Calculated properties

formula & symmetry & case & method & mean nearest-neighbour (NN) spacing [angstrom] & slab thickness between the outermost nuclei [angstrom] & minimum distance between any two atoms [angstrom] \\
\hline
CoNi & P-6m2, no. 187 & (11-20)-oriented surface, 7.3 Å thick layer & PBEsol & 2.370 & 5.983 & 2.354 \\